[rev-vdW-DF2] RuCp2 adsorbed on Al-terminated RuAl(100): longest Ru-C bond length within the adsorbate = 2.19 Å, longest C-C bond length within the adsorbate = 1.44 Å
[optB88-vdW//rev-vdW-DF2] adlayer of TiCp on Al-terminated γ-TiAl(110), 1.37 nm² cell (remark: not checked against measurements; at best metastable in rev-vdW-DF2; a forced packing, past saturation): mean formation energy per adsorbate (5.8 per nm², against Ti(s), CH4(g) and H2(g)) = 5.22 eV
[r2SCAN meta-GGA] interstitial N in the Σ5 (210)[001] symmetric tilt GB of the L1_2 phase Al3Sc, most stable interstitial site, one solute atom per 1.12 nm² (remark: not checked against measurements): segregation energy from an interstitial site in bulk Al3Sc (negative if bound) = -0.75 eV
[RPBE//rev-vdW-DF2] the reaction chain-C6* → CCCC* + C2* on Al-terminated Al3Ta(110), chain-C6: a chain of bare carbon atoms: activation barrier from the adsorbed reactant = 1.42 eV
[rev-vdW-DF2] decomposition of adsorbed Rh(acac)(CO)2 to adsorbed Rh(CO)2 and adsorbed acetylacetonate on the (111) surface of rhodium, acac: acetylacetonate (remark: this method puts whole depositions too far uphill): reaction energy (each species adsorbed separately) = 0.21 eV
[ωB97X-D3(BJ)] the gas-phase oxidative addition Ir(C2H4)Cp + SiH2Cl2 → Ir(SiH2Cl)(C2H4)CpCl: Hirshfeld charge on the Ir in the product = 0.17 e
[r2SCAN meta-GGA] Cu interstitial in hydrogenated amorphous silicon nitride (a-SiN:H, 20 at.% H), charge +1, mean over cells (remark: not checked against measurements; the glass is a bond-switching model; the guest binds to a flaw of the glass in some cells): barrier to migrate 10 Å from its lowest site = 1.44 eV
[RPBE//rev-vdW-DF2] decomposition of surface-bound HCHO to surface-bound CH2 and oxygen adatom on Ru(10-15) (remark: not checked against measurements): reaction energy (each species adsorbed separately) = -0.78 eV
[rev-vdW-DF2] CCHCO on Ni(111) (remark: this method missed its lab check): formation energy (against CH4(g), H2O(g) and H2(g)) = 4.24 eV
[r2SCAN + a Boltzmann size-effect model] C14 ReBe2, (10-10) top surface, current in that plane and perpendicular to [-12-10], single crystal with fully diffuse surfaces (remark: not checked against measurements; its bulk resistivity comes from a calculation that missed its lab check): thin-film resistivity at 295 K (5 nm thick) = 17.4 μΩ cm, thin-film resistivity at 295 K (10 nm thick) = 14.4 μΩ cm, thin-film resistivity at 295 K (20 nm thick) = 12.9 μΩ cm
[ωB97M-V//ωB97X-D3(BJ)] gas-phase dissociative ionization e⁻ + ZnCl2(SMe2) → ZnCl(SMe2)⁺ + Cl + 2 e⁻ (remark: not checked against measurements): thermochemical threshold energy at 0 K = 10.56 eV
[HSE06 ΔSCF on r2SCAN+rVV10 geometries] amorphous InGaZnO4 surface with OH at an areal density of 6.9 nm⁻², Si atom (in Cl4HOSi2; bonded to O, Cl and Si, and to O of the surface) of the adsorbed product of the step O-Si(SiCl3)Cl2* + H2O → O-Si(SiCl3)Cl(OH)* + HCl (earlier: Si2Cl6 binds at O-H and loses Cl as HCl; SiCl3 = trichlorosilyl), coverage 0.86 per nm² (remark: its lab check passed, but had no case like this; one small patch, and a learned potential made the glass; the surface is metastable, as it has a lower form; the product may have lower forms): core-level Si 2p3/2 binding energy (from the vacuum level of the adsorbate-free surface, calibrated to one measured line) = 106.91 eV